DFT results

* pair of neutral Al and Ba atoms in vacuum, vs. E_cm, classical scattering on the repulsive part of V(r), lowest state found: scalar-relativistic ωB97M-V (remark: not checked against measurements) momentum-transfer cross section at 100 eV 4.62 Å², momentum-transfer cross section at 300 eV 2.53 Å², momentum-transfer cross section at 1000 eV 1.24 Å², momentum-transfer cross section at 3000 eV 0.584 Å²
* pair of neutral Br and Hg atoms in vacuum, vs. E_cm, classical scattering on the repulsive part of V(r), lowest state found: scalar-relativistic Hartree-Fock (remark: not checked against measurements) momentum-transfer cross section at 100 eV 5.15 Å², momentum-transfer cross section at 300 eV 3.33 Å², momentum-transfer cross section at 1000 eV 1.91 Å², momentum-transfer cross section at 3000 eV 1.04 Å²
* an isolated pair of neutral Na and Lu atoms, lowest electronic state found, classical scattering by the repulsive part of the potential, by centre-of-mass energy: scalar-relativistic Hartree-Fock (remark: not checked against measurements) momentum-transfer cross section at 100 eV 3.63 Å², momentum-transfer cross section at 300 eV 2.06 Å², momentum-transfer cross section at 1000 eV 1.06 Å², momentum-transfer cross section at 3000 eV 0.530 Å²
* pair of neutral Be and Nb atoms in vacuum, vs. E_cm, classical scattering on the repulsive part of V(r), lowest state found: scalar-relativistic ωB97M-V (remark: not checked against measurements) momentum-transfer cross section at 100 eV 2.22 Å², momentum-transfer cross section at 300 eV 1.20 Å², momentum-transfer cross section at 1000 eV 0.529 Å², momentum-transfer cross section at 3000 eV 0.212 Å²
* an isolated pair of neutral N and Rh atoms, lowest electronic state found, classical scattering by the repulsive part of the potential, by centre-of-mass energy: scalar-relativistic PBE0 (remark: not checked against measurements) momentum-transfer cross section at 100 eV 2.35 Å², momentum-transfer cross section at 300 eV 1.49 Å², momentum-transfer cross section at 1000 eV 0.761 Å², momentum-transfer cross section at 3000 eV 0.340 Å²
* pair of neutral Se and Bi atoms in vacuum, vs. E_cm, classical scattering on the repulsive part of V(r), lowest state found: scalar-relativistic CCSD(T) (remark: not checked against measurements) momentum-transfer cross section at 100 eV 5.32 Å², momentum-transfer cross section at 300 eV 3.41 Å²
* pair of neutral Zr and In atoms in vacuum, vs. E_cm, classical scattering on the repulsive part of V(r), lowest state found: scalar-relativistic r2SCAN (remark: not checked against measurements) momentum-transfer cross section at 100 eV 5.25 Å², momentum-transfer cross section at 300 eV 3.26 Å², momentum-transfer cross section at 1000 eV 1.83 Å², momentum-transfer cross section at 3000 eV 0.982 Å²
* pair of neutral Ar and Zr atoms in vacuum, vs. E_cm, classical scattering on the repulsive part of V(r), lowest state found: scalar-relativistic Hartree-Fock (remark: not checked against measurements) momentum-transfer cross section at 100 eV 4.39 Å², momentum-transfer cross section at 300 eV 2.55 Å², momentum-transfer cross section at 1000 eV 1.24 Å², momentum-transfer cross section at 3000 eV 0.592 Å²
* pair of neutral As and Re atoms in vacuum, vs. E_cm, classical scattering on the repulsive part of V(r), lowest state found: scalar-relativistic PBE0 (remark: not checked against measurements) momentum-transfer cross section at 100 eV 4.72 Å², momentum-transfer cross section at 300 eV 3.02 Å², momentum-transfer cross section at 1000 eV 1.71 Å², momentum-transfer cross section at 3000 eV 0.959 Å²
* an isolated pair of neutral Fe and Re atoms, lowest electronic state found, classical scattering by the repulsive part of the potential, by centre-of-mass energy: scalar-relativistic LDA (remark: not checked against measurements) momentum-transfer cross section at 100 eV 3.83 Å², momentum-transfer cross section at 300 eV 2.59 Å², momentum-transfer cross section at 1000 eV 1.54 Å², momentum-transfer cross section at 3000 eV 0.860 Å²
* an isolated pair of neutral Ru and Bi atoms, lowest electronic state found, classical scattering by the repulsive part of the potential, by centre-of-mass energy: scalar-relativistic LDA (remark: not checked against measurements) momentum-transfer cross section at 100 eV 5.69 Å², momentum-transfer cross section at 300 eV 3.74 Å², momentum-transfer cross section at 1000 eV 2.14 Å², momentum-transfer cross section at 3000 eV 1.20 Å²
* pair of neutral Ba and Ta atoms in vacuum, vs. E_cm, classical scattering on the repulsive part of V(r), lowest state found: scalar-relativistic MP2 (remark: not checked against measurements; less sure, as one determinant describes the pair poorly) momentum-transfer cross section at 100 eV 5.81 Å², momentum-transfer cross section at 300 eV 3.77 Å², momentum-transfer cross section at 1000 eV 2.16 Å²
* pair of neutral Ne and Cd atoms in vacuum, vs. E_cm, classical scattering on the repulsive part of V(r), lowest state found: scalar-relativistic Hartree-Fock (remark: not checked against measurements) momentum-transfer cross section at 100 eV 3.46 Å², momentum-transfer cross section at 300 eV 1.99 Å², momentum-transfer cross section at 1000 eV 0.980 Å², momentum-transfer cross section at 3000 eV 0.459 Å²
* pair of neutral Fe and Se atoms in vacuum, vs. E_cm, classical scattering on the repulsive part of V(r), lowest state found: scalar-relativistic r2SCAN (remark: not checked against measurements) momentum-transfer cross section at 100 eV 3.67 Å², momentum-transfer cross section at 300 eV 2.32 Å², momentum-transfer cross section at 1000 eV 1.24 Å², momentum-transfer cross section at 3000 eV 0.620 Å²
* pair of neutral Se and W atoms in vacuum, vs. E_cm, classical scattering on the repulsive part of V(r), lowest state found: scalar-relativistic r2SCAN (remark: not checked against measurements) momentum-transfer cross section at 100 eV 4.79 Å², momentum-transfer cross section at 300 eV 3.07 Å², momentum-transfer cross section at 1000 eV 1.73 Å², momentum-transfer cross section at 3000 eV 0.967 Å²
* pair of neutral Si and Ca atoms in vacuum, vs. E_cm, classical scattering on the repulsive part of V(r), lowest state found: scalar-relativistic r2SCAN (remark: not checked against measurements) momentum-transfer cross section at 100 eV 3.34 Å², momentum-transfer cross section at 300 eV 1.85 Å², momentum-transfer cross section at 1000 eV 0.791 Å², momentum-transfer cross section at 3000 eV 0.343 Å²
* pair of neutral B and Rh atoms in vacuum, vs. E_cm, classical scattering on the repulsive part of V(r), lowest state found: scalar-relativistic LDA (remark: not checked against measurements) momentum-transfer cross section at 100 eV 2.22 Å², momentum-transfer cross section at 300 eV 1.33 Å², momentum-transfer cross section at 1000 eV 0.617 Å², momentum-transfer cross section at 3000 eV 0.268 Å²
* pair of neutral Si and Ag atoms in vacuum, vs. E_cm, classical scattering on the repulsive part of V(r), lowest state found: scalar-relativistic MP2 (remark: not checked against measurements) momentum-transfer cross section at 100 eV 3.65 Å²
* an isolated pair of neutral H and Al atoms, lowest electronic state found, classical scattering by the repulsive part of the potential, by centre-of-mass energy: scalar-relativistic Hartree-Fock (remark: not checked against measurements) momentum-transfer cross section at 100 eV 0.651 Å², momentum-transfer cross section at 300 eV 0.227 Å², momentum-transfer cross section at 1000 eV 0.0632 Å²
* an isolated pair of neutral Pd and Sb atoms, lowest electronic state found, classical scattering by the repulsive part of the potential, by centre-of-mass energy: scalar-relativistic LDA (remark: not checked against measurements) momentum-transfer cross section at 100 eV 5.27 Å², momentum-transfer cross section at 300 eV 3.48 Å², momentum-transfer cross section at 1000 eV 1.95 Å², momentum-transfer cross section at 3000 eV 1.07 Å²
* an isolated pair of neutral S and Fe atoms, lowest electronic state found, classical scattering by the repulsive part of the potential, by centre-of-mass energy: scalar-relativistic CCSD(T) (remark: not checked against measurements) momentum-transfer cross section at 100 eV 2.91 Å², momentum-transfer cross section at 300 eV 1.78 Å², momentum-transfer cross section at 1000 eV 0.902 Å², momentum-transfer cross section at 3000 eV 0.420 Å²
* pair of neutral Sc and Se atoms in vacuum, vs. E_cm, classical scattering on the repulsive part of V(r), lowest state found: scalar-relativistic CCSD(T) (remark: not checked against measurements; less sure, as one determinant describes the pair poorly) momentum-transfer cross section at 100 eV 4.00 Å², momentum-transfer cross section at 300 eV 2.38 Å², momentum-transfer cross section at 1000 eV 1.17 Å², momentum-transfer cross section at 3000 eV 0.578 Å²
* pair of neutral La and Ir atoms in vacuum, vs. E_cm, classical scattering on the repulsive part of V(r), lowest state found: scalar-relativistic ωB97M-V (remark: not checked against measurements) momentum-transfer cross section at 100 eV 5.36 Å², momentum-transfer cross section at 300 eV 3.72 Å², momentum-transfer cross section at 1000 eV 2.24 Å², momentum-transfer cross section at 3000 eV 1.27 Å²
* pair of neutral Tc and Sn atoms in vacuum, vs. E_cm, classical scattering on the repulsive part of V(r), lowest state found: scalar-relativistic LDA (remark: not checked against measurements) momentum-transfer cross section at 100 eV 5.21 Å², momentum-transfer cross section at 300 eV 3.33 Å², momentum-transfer cross section at 1000 eV 1.87 Å², momentum-transfer cross section at 3000 eV 1.02 Å²
* an isolated pair of neutral C and Pt atoms, lowest electronic state found, classical scattering by the repulsive part of the potential, by centre-of-mass energy: scalar-relativistic r2SCAN (remark: not checked against measurements) momentum-transfer cross section at 100 eV 2.57 Å², momentum-transfer cross section at 300 eV 1.62 Å², momentum-transfer cross section at 1000 eV 0.825 Å², momentum-transfer cross section at 3000 eV 0.386 Å²
* pair of neutral Mn and W atoms in vacuum, vs. E_cm, classical scattering on the repulsive part of V(r), lowest state found: scalar-relativistic ωB97M-V (remark: not checked against measurements) momentum-transfer cross section at 100 eV 3.81 Å², momentum-transfer cross section at 300 eV 2.56 Å², momentum-transfer cross section at 1000 eV 1.52 Å², momentum-transfer cross section at 3000 eV 0.840 Å²
* pair of neutral Li and S atoms in vacuum, vs. E_cm, classical scattering on the repulsive part of V(r), lowest state found: scalar-relativistic PBE0 (remark: not checked against measurements) momentum-transfer cross section at 100 eV 1.39 Å², momentum-transfer cross section at 300 eV 0.672 Å², momentum-transfer cross section at 1000 eV 0.247 Å², momentum-transfer cross section at 3000 eV 0.0761 Å²
* pair of neutral C and Cs atoms in vacuum, vs. E_cm, classical scattering on the repulsive part of V(r), lowest state found: scalar-relativistic ωB97M-V (remark: not checked against measurements) momentum-transfer cross section at 100 eV 3.15 Å², momentum-transfer cross section at 300 eV 1.76 Å², momentum-transfer cross section at 1000 eV 0.813 Å², momentum-transfer cross section at 3000 eV 0.351 Å²
* pair of neutral He and S atoms in vacuum, vs. E_cm, classical scattering on the repulsive part of V(r), lowest state found: scalar-relativistic Hartree-Fock (remark: not checked against measurements) momentum-transfer cross section at 100 eV 1.09 Å², momentum-transfer cross section at 300 eV 0.523 Å², momentum-transfer cross section at 1000 eV 0.166 Å², momentum-transfer cross section at 3000 eV 0.0479 Å²
* pair of neutral Zn and Zr atoms in vacuum, vs. E_cm, classical scattering on the repulsive part of V(r), lowest state found: scalar-relativistic LDA (remark: not checked against measurements) momentum-transfer cross section at 100 eV 4.05 Å², momentum-transfer cross section at 300 eV 2.50 Å², momentum-transfer cross section at 1000 eV 1.39 Å², momentum-transfer cross section at 3000 eV 0.745 Å²
* pair of neutral Ta and Ir atoms in vacuum, vs. E_cm, classical scattering on the repulsive part of V(r), lowest state found: scalar-relativistic ωB97M-V (remark: not checked against measurements) momentum-transfer cross section at 100 eV 5.06 Å², momentum-transfer cross section at 300 eV 3.50 Å², momentum-transfer cross section at 1000 eV 2.15 Å², momentum-transfer cross section at 3000 eV 1.28 Å²
* pair of neutral Rb and Ag atoms in vacuum, vs. E_cm, classical scattering on the repulsive part of V(r), lowest state found: scalar-relativistic CCSD(T) (remark: not checked against measurements) momentum-transfer cross section at 100 eV 4.81 Å², momentum-transfer cross section at 300 eV 3.08 Å², momentum-transfer cross section at 1000 eV 1.75 Å², momentum-transfer cross section at 3000 eV 0.912 Å²